## Al(iPr-amd)I2 adsorbed on Al-terminated Ni2Al3(10-11), iPr-amd: N,N'-diisopropylacetamidinate
detailed balance with unit sticking on r2SCAN+rVV10//rev-vdW-DF2 results
remark: the same calculation in rev-vdW-DF2 missed its lab check on binding energies; some starts fell apart, so it may be short-lived
desorption rate constant at 200 °C, log10(k/s⁻¹): -2.0
desorption rate constant at 300 °C, log10(k/s⁻¹): 1.9
desorption rate constant at 400 °C, log10(k/s⁻¹): 4.7